Q: What does DFT (PBE) give for Heusler VCo2Si?
A: The total magnetic moment per atom is 0.7 μ_B/atom.

Task: estimate the DFT (PBE) result for Cu5CaO6 (space group P3m1).
Answer: total magnetic moment per atom 0.2 μ_B/atom